DFT results

tetragonal Ag4Ge3ScSr2 (No. 115)
functional: HSE06
density of states N(E) averaged over approximately E_F ± 0.4 eV: 0.366 states/eV per atom

Ta2W2Se7Te (Pm), Nb substituting for Ta (next to 6 Se), 25% Nb
functional: r²SCAN+D3(BJ)
density of states N(E) averaged over approximately E_F ± 0.4 eV: 0.424 states/eV per atom